Simulation summary

Within PET-MAD-S 1.6 (machine-learned potential), WMoO6 in P4/mmm is found to have a bulk modulus of 219 GPa.